Computed values

| crystal | space group | system | functional | remark | e²qQ/h (⁹¹Zr) [MHz] |
|---|---|---|---|---|---|
| monoclinic ZrO2 | P21/c, No. 14 | niobium-vacancy pair (Nb(Zr)–v(O)), charge -1, spin 1, on the O site with 4 Zr at a mean 2.21 Å, about C1 symmetry, nucleus: Zr with 6 O at 2.08 to 2.20 Å, 3.31 Å from the atom with the most spin | DD-PBE0 on HSE06 geometries | not checked against measurements | -38.1 |